sphalerite-type GaN with Sc occupying 50% of the cation sublattice (zero external stress, random alloy modelled by one Ga24Sc24N48 SQS) was studied in DFT (PBEsol) (remark: not checked against measurements), where its ΔE relative to wurtzite equals 32.2 meV per formula unit.
The reaction [I]* + Hf(NMe2)4 → NMe2* + [I]Hf(NMe2)3 (Hf(NMe2)4 = tetrakis(dimethylamido)hafnium) at a full inhibitor layer of iodoethane (bound by EtI → C2H5* + I*; 1.7 per nm²) on amorphous HfO2 with 6.7 OH/nm² (1.19 nm² supercell) was studied in r²SCAN+rVV10 (remark: not checked against measurements; from a constrained structure, not a true saddle; one patch of a glass that a learned potential made; the constraint may raise the top), where its ΔE‡ relative to the separated reactants equals -0.50 eV.
An O atom (bonded to 3 In and 1 Ga at 1.88 to 2.31 Å) in amorphous InGaZnO4 generated with a cooling rate of 3 K/ps (quenched structure 2, no defects) was studied in HSE06 on r²SCAN geometries (remark: such values missed their lab check; a learned potential made the glass), where its ¹⁷O quadrupolar coupling constant C_Q equals -3.04 MHz.
The F_i–As_Si complex in α-quartz silica (P3221, No. 154) (charge state -1, total spin 1/2, approximate point group C1) was studied in HSE06 hybrid DFT (remark: this charge is never the stable one), where its total net spin on arsenic atoms equals 0.43 electrons, its total net spin on fluorine atoms equals 0.09 electrons, its total net spin on oxygen atoms equals 0.47 electrons and its total net spin on silicon atoms equals 0.01 electrons.
A Ga atom (in C2H6Ga; bonded to 2 C, and to Si of the surface) of reacted GaMe3 (split into C2H6Ga (on Si) and CH3 (on Si)) on Si(100)-(2×1) with the dangling bond of every dimer atom saturated by one H (θ = 0.85 nm⁻²) was studied in HSE06 ΔSCF on r²SCAN+rVV10 geometries (remark: its lab check passed, but had no case like this; its calibration, in a metal, may not carry over; other products may be lower), where its Ga 2p3/2 core ionization energy (relative to the vacuum level of the surface with no adsorbate, calibrated using one experimental peak) equals 1121.98 eV.
Within PBE0-D3(BJ)/SMD//B3LYP-D4, OH⁻ attack on a GeH3-SnH3 cluster representing GeSn with Ge–Sn bond rupture in aqueous medium (direct mechanism with no adduct intermediate, 3 additional explicit waters, etchant concentration 1 mol/L) (remark: this method missed its lab check; the change with temperature is unreliable) is found to have a decadic logarithm of the Eyring–Polanyi rate per bond in s⁻¹ at 80 °C with etchant at 1 mol dm⁻³ of -3.7.
the aqueous cleavage of the Si-O bond of SiF3-OH by OH⁻ (3 additional explicit H₂O, etchant at 1 mol L⁻¹, associative reaction path) was studied in LC-ωPBE-D3(BJ)/SMD//B3LYP-D4 (remark: this method missed its lab check), where its Gibbs free energy of the third intermediate (adduct) relative to the separated reactants at 25 °C equals -38.8 kJ mol⁻¹, its Gibbs free energy of the fourth transition state (Si-O bond cleavage) relative to the separated reactants at 25 °C equals -35.1 kJ mol⁻¹ and its Gibbs free energy of the product complex relative to the separated reactants at 25 °C equals -74.1 kJ mol⁻¹.
Within HSE06 hybrid DFT, Ge_Al in corundum (alumina) (lowest-energy structure taken separately for each charge) (remark: not checked against measurements) is found to have a hydrostatic strain-induced shift in formation energy for charge state q = +1 at ΔV/V = -1.5%, with EF at the valence band maximum of 42 meV, a hydrostatic strain-induced shift in formation energy for charge state q = +1 at ΔV/V = +1.5%, with EF at the valence band maximum of -39 meV, a strain-induced shift in formation energy under -2% in-plane biaxial strain on (001), q = +1, EF = E_VBM of 150 meV, a strain-induced shift in formation energy under +2% in-plane biaxial strain on (001), q = +1, EF = E_VBM of 75 meV, a formation energy relative to the unstrained crystal at -1% strain under [100] uniaxial stress, charge +1, Fermi energy at the valence band edge of 27 meV and a formation energy relative to the unstrained crystal at +1% strain under [100] uniaxial stress, charge +1, Fermi energy at the valence band edge of 14 meV.
the gas-phase reaction P(SiH3)2⁻ → P(SiH3)⁻ + SiH3 was studied in ωB97M-V//ωB97X-D3(BJ) (remark: not checked against measurements), where its dissociation energy at 0 K equals 3.65 eV.
Within r²SCAN+rVV10, rutile TiO2 with 6 Zr for Ti in 8 formula units (one quasi-random cell, stress-free, space group Cm, the ideal rutile cell's axes a ≤ b) (remark: this method missed its lab check; the cell is polar, so this may be a frozen ferroelectric's response; undoped rutile TiO2 comes out much too soft) is found to have a soft-mode frequency along the a axis of 169 cm-1, a soft-mode frequency along the b axis of 169 cm-1, a soft-mode frequency along the c axis of 262 cm-1, a soft-mode dielectric strength normalised to the sum over all polar phonons (E ∥ a) of 0.36, a Δε_soft/ε_ion along b of 0.36 and a soft-mode dielectric strength normalised to the sum over all polar phonons (E ∥ c) of 0.62.
Within r2SCAN meta-GGA, a single Cl atom inserted into amorphous Ru50Ta50 (mean of the supercells, without zero-point correction) (remark: not checked against measurements; a site's energy may be too low, if the glass itself settled; a learned potential made the glass) is found to have an energy change per atom on dissolving from Cl2 gas into the most stable site of 0.74 eV.
Within r²SCAN + a Boltzmann size-effect model, CsCl-type MgRh (Pm-3m) ((001) top surface, current along [100], single crystal with fully diffuse surfaces) (remark: not checked against measurements; its bulk resistivity comes from a calculation that missed its lab check) is found to have a thin-film resistivity at 295 K and 5 nm thickness of 10.9 μΩ·cm, a thin-film resistivity at 295 K and 10 nm thickness of 7.68 μΩ·cm and a thin-film resistivity at 295 K and 20 nm thickness of 5.91 μΩ·cm.
nitrogen substituting for oxygen in amorphous Ga2O3 (O site originally coordinated by three Ga atoms at 1.85, 1.85 and 1.96 Å) was studied in DD-PBE0 (remark: a learned potential made the glass; not checked against measurements, and a related check on crystals missed; a single hole may be bound too weakly; one site in one model), where its E_CBM - E(0/+) equals 2.18 eV, its E_CBM - E(-/0) equals 1.71 eV, its E(0/+) - E_VBM equals 2.80 eV and its E(-/0) - E_VBM equals 3.27 eV.
Within r²SCAN+rVV10, fluorinated bixbyite In2O3(111), with 3.4 bridging F per nm², after replacing 3.4 O per nm² by 2 F each (1.78 nm² cell) (remark: a rebuilt layer, which a real surface needn't reach) is found to have a VBM position of the slab on the absolute vacuum scale of -7.53 eV and a slab EC relative to the vacuum level of -5.74 eV.
Ge_As in gallium arsenide ([defect] = 1×10²⁰ cm⁻³, q = -1, ignoring scattering from mobile carriers) was studied in PBEsol (partly with r²SCAN force constants) + T-matrix and Boltzmann transport (remark: the same calculation in r2SCAN missed its lab check on dopants that give free carriers; the defect's scattering is probably a little low; the change in the bonds probably reaches beyond the atoms calculated), where its κL (300 K, boundary MFP 20 nm) equals 5.84 W m⁻¹ K⁻¹, its κL (300 K, boundary MFP 100 nm) equals 12.6 W m⁻¹ K⁻¹ and its κL (300 K, boundary MFP 1000 nm) equals 23.7 W m⁻¹ K⁻¹.
Within rev-vdW-DF2, the reaction CHNH* → HCN* + H* on Si-terminated ZrSi2(021) (axes c < a < b) (remark: not checked against measurements) is found to have a reaction energy at infinite separation of the adsorbed species of -0.11 eV.
Within ωB97M-V/SMD//B3LYP-D4, the second intermediate in the aqueous cleavage of the Si-N bond of SiF3-N(SiH3)2 (a cluster model of silicon nitride) by HF with H3PO4 (3 further explicit waters, etchant at 1 mol/L, its parts already together, associative path; at this point: adduct) is found to have a Wiberg bond index of the Si–N bond to the leaving group of 0.47, an IAO atomic charge at the Si centre of 2.05 e and a q_IAO(leaving N) of -1.11 e.
gaseous Sc(SH)⁻ (doublet, anion of: (sulfanyl)scandium) was studied in ωB97X-D3(BJ), where its Hirshfeld charge of the scandium atom equals -0.56 e, its sum of Hirshfeld atomic charges over the SH fragment equals -0.44 e, its Hirshfeld spin density on Sc equals 0.99 and its Hirshfeld spin population on the sulfanyl ligand equals 0.01.
A free-standing 0.47 nm thick (10-10) film of Ru (P63/mmc) (4 atomic layers, both faces Ru-terminated and cut 0.78 Å above the next layer, 300 K, current along [0001]) was studied in PBEsol + non-self-consistent spin-orbit coupling on rescaled r²SCAN geometries (remark: not checked against measurements), where its ballistic conductance per unit width equals 10.8 G₀/nm, its G_ballistic/A equals 1.79 ×10¹⁵ S/m², its bulk-normalized ballistic conductance per area equals 1.08 and its (σ/τ)/(σ/τ)_bulk at equal constant τ equals 0.684.
an As_2O≡Ga• centre near the interface of Al2O3 on Ga-terminated GaAs(001) (0.8 Å into the GaAs from interface 1, the upper cation-terminated (001) face of GaAs against Al2O3, total charge 0, reaction: Ga-H + HF → Ga-F + H2) was studied in RPBE (remark: one path at one site in one model; the start is hardly a minimum; not checked against measurements), where its forward activation energy equals 0.03 eV.
Within BEEF-vdW on rescaled rev-vdW-DF2 geometries, one molybdenum atom incorporated on the silicon sublattice of ScSi at 0.4 Å below the scandium-terminated (010) face (axes c < a < b) (remark: the same calculation in rev-vdW-DF2 missed its lab check on pure metals; run without spin, though it may be magnetic) is found to have a substitutional energy of Mo at the Si site (μ_Mo and μ_Si from the pure solids) of 2.97 eV and a solute segregation energy (zero at the corresponding site 5.4 Å deep, negative where this site is more stable) of -0.19 eV.
Within r²SCAN+rVV10, the reaction S(surface) + 1/2 O2(g) → O(surface) + 1/2 S2(g) on O-doped monolayer MoS2, O substituting for S at 8.6 nm⁻² (1.40 nm² surface cell) (remark: not checked against measurements) is found to have a mean reaction energy between zero coverage and this coverage of -0.33 eV.
The initial uptake of MoO2Cl2 after the inhibitor 3-hexyne (100 Pa; a full layer wherever it stays) on bare Ru(0001) versus amorphous HfO2 with 6.7 OH per nm² (precursor at 10 Pa) was studied in transition-state theory on r²SCAN+rVV10 (no better than guessing on published processes) (remark: this method missed its lab check on sticking probabilities; first steps on ideal surfaces, not a film's selectivity; one patch of a glass that a learned potential made; the limits are for a further step that takes 1 s or no time; this approach missed its lab check on selectivity; uptake on Ru(0001) is rough), where its minimum log10 ratio of the uptake rate on Ru(0001) to that on HfO2 at 250 °C equals -9.6, its minimum log10 ratio of the uptake rate on Ru(0001) to that on HfO2 at 400 °C equals -11.4, its minimum log10 ratio of the uptake rate on Ru(0001) to that on HfO2 at 550 °C equals -12.4, its log10(uptake rate on Ru(0001) / uptake rate on HfO2) at 250 °C, upper limit equals -4.9, its log10(uptake rate on Ru(0001) / uptake rate on HfO2) at 400 °C, upper limit equals -4.7 and its log10(uptake rate on Ru(0001) / uptake rate on HfO2) at 550 °C, upper limit equals -4.5.
a 6-atom Co cluster on Ag(111) (lowest form found, unreacted with the surface) was studied in r²SCAN+rVV10 (remark: this method missed its lab check; the reference is hcp Co, though this method puts fcc lower), where its energy per atom above the bulk-metal reference equals 1.52 eV.
the reaction Ni(dmap)2* → Ni(dmap)* + dmap* on Al/Ni-terminated NiAl(110) (dmap: 1-dimethylamino-2-propoxide) was studied in optB88-vdW//rev-vdW-DF2 (remark: the same calculation in rev-vdW-DF2 missed its lab check; the barrier may be far too high, as the path may not begin at the reactant's lowest pose; DFT didn't follow the whole path), where its reaction barrier measured from the adsorbed reactant equals 0.79 eV and its TS energy vs. gas-phase reactant equals -1.55 eV.
water-induced Si–O bond scission in aqueous Si(OH)3-OSiH3 (a molecular model of SiO2) (2 additional explicit water molecules, pure water, associative mechanism) was studied in ωB97M-V/C-PCM//B3LYP-D4 (remark: this method missed its lab check; the change with temperature is unreliable), where its log₁₀(k_TST/s⁻¹) per bond (pure H₂O, 80 °C) equals -4.4 and its log₁₀(k_TST/s⁻¹) per bond (pure H₂O, 160 °C) equals -3.2.
Within PW6B95-D3(BJ)//ωB97X-D3(BJ), the gas-phase protolysis Ni(CH2CHCH2)2 + CH3OH → Ni(CH2CHCH2)(CH3O) + CH3CHCH2 (remark: the same calculation in ωB97M-V missed its lab check on transition metals' reaction enthalpies) is found to have a molar reaction enthalpy ΔrH at T = 298 K of 64.3 kJ mol⁻¹.
Within rev-vdW-DF2//r²SCAN+rVV10, the reaction MoO2Cl2 → MoO2Cl* + Cl* at a full inhibitor layer of 3-hexyne (bound by hexyne → C6H9* + ½ H2; 3.4 per nm²), less one molecule per cell, on clean (110) facet of W (1.48 nm² supercell) (remark: not checked against measurements) is found to have an E(adsorbed products) − E(separated reactants) of -4.53 eV.
Mo(CH2CHCH2)* + O* → Mo(CH2CCH2)* + OH* on Mo(321) was studied in harmonic transition-state theory on rev-vdW-DF2 (remark: this method missed its lab check on barriers), where its log10 k_fwd (s⁻¹ per site, unit coverages) at 200 °C equals -2.0, its log10 k_fwd (s⁻¹ per site, unit coverages) at 300 °C equals 0.6, its log10 k_fwd (s⁻¹ per site, unit coverages) at 400 °C equals 2.5 and its log10 of the reverse rate constant in s⁻¹ at 300 °C, per site at unit coverages equals 5.3.
Within ωB97M-V//ωB97X-D3(BJ), cleavage of free SnClI3⁺ into SnI3 and Cl with the charge retained on the Cl fragment (remark: not checked against measurements) is found to have a dissociation energy at 0 K of 6.99 eV.
the gas-phase dissociation B(allyl)Me2 → BMe2 + allyl was studied in CCSD(T)//ωB97X-D3(BJ) (remark: not checked against measurements), where its bond dissociation energy (BDE) at 0 K equals 3.76 eV.
Within r²SCAN+rVV10, rutile TiO2 ((100) film clamped to the lattice of IrO2, space group Pnn2, the ideal rutile cell's axes) (remark: this method missed its lab check; the cell is polar, so this may be a frozen ferroelectric's response; r2SCAN+rVV10 missed a lab check of how strain shifts anatase's soft mode; undoped rutile TiO2 comes out much too soft) is found to have a soft-mode frequency along the a axis of 175 cm-1, a soft-mode frequency along the b axis of 177 cm-1, a soft-mode frequency along the c axis of 253 cm-1, a soft-mode dielectric strength normalised to the sum over all polar phonons (E ∥ a) of 0.85, a Δε_soft/ε_ion along b of 0.84 and a soft-mode dielectric strength normalised to the sum over all polar phonons (E ∥ c) of 0.94.